We ran HISS on the (110) surface of Rh2NiAl intermetallic in Fm-3m (thickness t = 8.3 Å) and found that its computed band gap is 0.0 eV.

We ran r²SCAN on a neutral O vacancy (site 6 of 6) in SnTaNbO6 in Cm (27-atom cell) and found that its computed widest gap near the Fermi level is 0.933 eV and its computed gap between filled and empty levels is 0.933 eV.

When the (100) surface of KNa2CrO4 in I-42m (8.6 Å film) is calculated with r²SCAN, the net moment is 0.1 μB/atom.

When Se incorporated on the Br sublattice (Se_Br) (3-fold site) in Br6 Po1 Rb2 in I4/m (sublattice concentration 1/24) is calculated with r²SCAN, the net spin moment of the cell is 1 μB and the largest spin moment on one atom is 0.666 μB.

We ran SCAN+rVV10 on Al5 P2 Sb3 in Imm2 (remark: doubtful: it includes the strain energy of another functional's geometry) and found that its energy of formation is -0.4 eV/atom.

We ran r²SCAN on S incorporated on the O sublattice (S_O) in lithium lanthanum iron oxide (LiLa2FeO6) in R-3 (x_S = 8.33%) (remark: not the ground state) and found that its net spin moment of the cell is 6 μB and its largest spin moment on one atom is 2.476 μB.

When neutral Mg on the Pd site (Mg_Pd) in Mg4PdAg2 intermetallic in R-3m (28-atom supercell, elemental reference states) is calculated with MACE-MPA-0 (machine-learned potential), the defect formation energy is 1.5 eV.

We ran HSE on the (10-10) surface of IrCo5 intermetallic in P-62m (thickness t = 3.8 Å) (remark: doubtful: the run may have ended in a false, metastable or unconverged electronic or spin state) and found that its largest spin moment on one atom is 2.416 μB.

We ran r2SCAN+D3(BJ) on Nb incorporated on the Hf sublattice (Nb_Hf) in hafnium zirconium sulfide (HfZr2S6) in R-3 (sublattice concentration 1/4) (remark: doubtful) and found that its substitution energy is 2.5 eV.

We ran HSE12s+SOC on Si incorporated on the Ge sublattice (Si_Ge) (site 1 of 2) in Bi1 Ge5 La8 in I-4 (sublattice concentration 1/10) and found that its density of states within about 0.4 eV of the Fermi level is 0.520 states/eV per atom.

We ran r²SCAN on the (10-10) surface of NiIn6Bi2 in P-62m (20.6 Å film) (remark: doubtful) and found that its density of states within about 0.2 eV of the Fermi level is 0.417 states/eV per atom.

We ran HSE on the (001) surface of Co2PdNi6 intermetallic in C2/m (thickness t = 21.3 Å) and found that its work function is 4.1 eV.

We ran SG4 on beta-SrCN2 in R-3m and found that its computed band gap is 3.3 eV.

When S incorporated on the Te sublattice (S_Te) (next to 3 Cu and 1 Sn) in copper tin telluride (Cu2SnTe3) in Cm (sublattice concentration 1/15) is calculated with GGA-PBEsol, the density of states within about 0.4 eV of the Fermi level is 0.243 states/eV per atom.

We ran PET-OMat-S (machine-learned potential) on Ge3 Pt12 Si1 in Cm and found that its transverse speed of sound in a polycrystal is 1.590 km/s and its elastic Debye temperature is 214.4 K.

When Fe incorporated on the Co sublattice (Fe_Co) in cobalt aluminum silicide (Co2Al3Si) in Fd-3m (sublattice concentration 1/8) is calculated with r²SCAN, the lattice constant a is 10.62 Å, the mean distance from the doped site to its 12 nearest neighbours is 2.524 Å and the change in volume per atom is 0.123 %.

When the (100) surface of Cu2CdSiS4 in I-42m (5.4 Å film) is calculated with LDA, the computed smallest direct gap is 0.903 eV. When bulk Cu2CdSiS4 (orthorhombic, Pmn21) is measured, the band gap is 2.45 eV.

When the (11-20) surface of Y2PTe in R-3m (8.1 Å film) is calculated with LDA, the work function is 3.6 eV.

When Ni5Cu4 intermetallic in I4/mmm is calculated with HSE12s (remark: doubtful: the run may have ended in a false, metastable or unconverged electronic or spin state), the net moment is 0.4 μB/atom.

We ran r²SCAN on zirconium niobium gallium carbide (Zr3NbGa2C2) in P3m1 and found that its lattice constant a is 3.280 Å, its lattice constant c is 13.98 Å, its density is 6.755 g/cm³, its mean distance to the nearest neighbour is 2.427 Å and its shortest distance between two atoms is 2.222 Å.

We ran LDA+SOC on CaGa3Al intermetallic in I4mm and found that its computed band gap is 0.0 eV.

We ran HSE on the (10-10) surface of Sb2 Si1 Zr6 in P-62m (thickness t = 13.0 Å) (remark: doubtful: it includes the strain energy of another functional's geometry) and found that its surface energy is 1.6 J/m2.

We ran HSE on the (001) surface of Au5Sn4 in I4/m (4.1 Å film) (remark: doubtful: it includes the strain energy of another functional's geometry) and found that its surface energy is 0.6 J/m2.

We ran r2SCAN+rVV10 on As incorporated on the Sb sublattice (As_Sb) (site 2 of 4) in Al2 In3 P1 Sb4 in R3m (sublattice concentration 1/16) and found that its substitution energy is -0.4 eV.

We ran GGA-PBEsol on Te substituting for Ge in thortveitite-type In2Ge2O7 in C2/m (1 in 6) and found that its substitution energy is 3.1 eV.

We ran vdW-DF-cx on Pd incorporated on the Ag sublattice (Pd_Ag) (4-fold site) in Sr2Ag3InBi4 intermetallic in C222 (sublattice concentration 1/9) (remark: doubtful: it includes the strain energy of another functional's geometry) and found that its substitution energy is -0.4 eV.

We ran HSE03 on vanadium incorporated on the Ta sublattice in tantalum platinum selenide (TaPt2Se6) in P-3m1 (sublattice concentration 1/4) (remark: doubtful: differences from other cells or methods may come from unequal k-meshes, smearings or other settings) and found that its net spin moment of the cell is 2.178 μB.

We ran TM on the (110) surface of MoMn2Ga intermetallic in P4/mmm (thickness t = 4.2 Å) (remark: doubtful: it includes the strain energy of another functional's geometry) and found that its surface energy is 2.1 J/m2.

When zirconium molybdenum silicide (Zr2MoSi6) in C222 is calculated with PET-OMat-S (machine-learned potential), the shear modulus (Hill average) is 100.6 GPa, the Young's modulus (Hill average) is 243.6 GPa, the Poisson's ratio (Hill average) is 0.211, the longitudinal speed of sound in a polycrystal is 7.188 km/s, the transverse speed of sound in a polycrystal is 4.351 km/s and the elastic Debye temperature is 574.0 K.

When the (10-10) surface of CaIrSn in P-62m (18.6 Å film) is calculated with r2SCAN+SOC, the surface energy is 1.2 J/m2.

When the (110) surface of Cl6 Cs2 Se1 in Fm-3m (thickness t = 3.6 Å) is calculated with GGA-PBEsol, the ionization energy is 6.7 eV.

We ran BLYP on K substituting for Sr in SrLaPd2As2 in P-3m1 (1 in 4) (remark: doubtful: it includes the strain energy of another functional's geometry) and found that its substitution energy is 1.8 eV.